RPBE gives interstitial Cl (Clᵢ) in iron in #229 (ferromagnetic, another low site, Cl next to 5 Fe, 1.47 Å from the nearest ideal Fe site) a smallest ħω of the three localized Cl modes in a rigid host lattice of 32 meV, a Cl LVM energy (middle of 3 modes, fixed host) of 51 meV and a highest Cl vibrational frequency ħω in the rigid-lattice approximation of 54 meV.
PBE0-D3(BJ)/SMD//B3LYP-D4 predicts that the aqueous cleavage of the Ta-O bond of TaO(OH)2-OTaO(OH)2 (a cluster model of Ta2O5) by OH⁻ (3 further explicit waters, etchant at 1 mol/L, hydrolysis) (remark: this method missed its lab check; includes the metal's uptake of water; the metal may hold too few waters; forms with a further bridge, which can be much lower, were left out) has a free energy of the pre-reaction complex with respect to the isolated reactants at 25 °C of -111.9 kJ mol⁻¹, a relative Gibbs free energy of the Ta–O cleavage TS at 25 °C (separated reactants = 0) of -62.3 kJ mol⁻¹ and a ΔGPC relative to isolated reactants (T = 25 °C) of -71.4 kJ mol⁻¹.
r2SCAN gives an In atom (bonded to 6 O; 3.63 Å from the defect) at interstitial H (charge -1; as a hydroxyl; nearest metals Ga at 2.7 Å, Zn at 2.7 Å, In at 2.8 Å, In at 3.0 Å and In at 3.2 Å) in amorphous indium gallium zinc oxide with an atomic ratio of In:Ga:Zn = 10:1:1 (remark: such values missed their lab check, which had only other elements; a learned potential made the glass; it may ionize in a larger cell; metals trap two of the electrons, and in HSE06 such forms are almost never as stable as charge +1; includes a lasting rearrangement of the glass; the sign means little, as η is near 1) a ¹¹⁵In quadrupolar coupling constant C_Q of 134 MHz and a quadrupole asymmetry parameter η of 0.95.
ωB97X-D3(BJ) gives an intermediate in the gas-phase exchange of ligands between WBr₅ and AlI₃ to give WBr₄I and AlBrI₂ (doublet, with both the old and the new bonds) an aluminum–bromine distance for the bond that the reaction forms of 2.39 Å and a bond order (Mayer) of the Al–Br bond formed on going from reactants to products of 0.75.
r2SCAN+rVV10 predicts that tetragonal-phase (P4mm) PbTiO₃(001) with SrO-terminated SrRuO₃(001) top and bottom contacts shorted together (17 cation planes thick, ending in TiO2, cubic perovskite SrRuO3 strained to fit the film, abrupt single-domain model, with Nb in place of all the outermost cations at its top interface, polarized away from the top interface) (remark: not checked against measurements) has a through-thickness strain in the middle of the film relative to bulk strained to the same in-plane lattice of -1.2 % and a mean out-of-plane polar cation–anion off-centring in the bulk material of 0.41 Å.
DD-r2SCAN predicts that interstitial Ni (Niᵢ) in monoclinic hafnia in #14 (in its lowest form at each charge) (remark: the supercell may bias an open shell's anisotropy; not checked against measurements) has a lowest principal value of the defect elastic dipole, q = +1, Fermi energy at the valence-band maximum (expansion positive) of 2.3 eV, a second-largest principal value of the elastic dipole tensor Pij at q = +1 with the Fermi level at the valence band edge (positive sign for expansion) of 8.8 eV and a largest principal value of the elastic dipole tensor in charge state +1 with the Fermi level at the VBM (positive for lattice expansion) of 11.2 eV.
RPBE//rev-vdW-DF2 predicts that the elementary step SiH(CH₃)₃* → Si(CH₃)₃* + H* on Si-covered Mo(110) with 10.7 preadsorbed Si atoms per nm² (1.12 nm² cell) (remark: the reactant is unbound in this method, so this means little) has a reaction barrier measured from the adsorbed reactant of 0.29 eV.
harmonic transition-state theory on RPBE//rev-vdW-DF2 predicts that the splitting of surface-bound Si₂H₆ into 2 surface-bound SiH₃ fragments on rhodium(211) with a pre-existing chlorine coverage of 5.6 atoms per nm² (1.07 nm² cell) (remark: the path may rise further; any barrier to entering the layer is left out; only an estimate, as no saddle converged) has a common logarithm of the reaction probability per surface collision from the gas phase at 300 °C, layer blocking not included of -10.4.
r2SCAN+rVV10 predicts that one H atom on free-standing monolayer 1H-WSe₂ with two Se vacancies, one in each face and as close as they can be (where it lands) has a harmonic frequency of the adsorbate's highest mode (frozen substrate) of 1216 1/cm, a wavenumber of the guest's 2nd highest vibration in the harmonic approximation (sheet immobilised) of 999 1/cm and a wavenumber of the guest's 3rd highest vibration in the harmonic approximation (sheet immobilized) of 813 1/cm.
r2SCAN+rVV10 on rescaled rev-vdW-DF2 geometries gives a single Ta_Ti substitution 2.2 Å below the (100) surface of TiN (remark: the same calculation in rev-vdW-DF2 missed its lab check on pure metals; reference state: run without spin, though it may be magnetic) a solute segregation energy (zero at the corresponding site 4.2 Å deep, negative where this site is more stable) of 0.07 eV.
HSE06 gives vanadium substituting for Pb in PZT 50/50 in #160 (on the 3a site with 9 O neighbours at a mean 2.77 Å, with the pure elements as reservoirs) (remark: a hybrid suits this metal reservoir poorly; not checked against measurements) a formation energy (charge -3, Fermi level at VBM) of 8.29 eV.
ωB97M-V/SMD//B3LYP-D4 predicts that the second intermediate in the aqueous oxidation of the Si-Si bond of Si(OH)2-Si on an edge of a ten-atom cage cut from silicon and capped with H, as on a (100) face (a cluster model of silicon) by H2O2 with F⁻ (3 further explicit waters, etchant at 1 mol/L, its parts already together, multistep oxidation; at this point: with the bond broken and a new group on the center) has an IAO net charge q(Si) of the central atom of 1.60 e, a leaving Si atom charge (IAO) of -0.41 e and a Wiberg bond order (WBO) of the new silicon–fluorine bond of 0.61.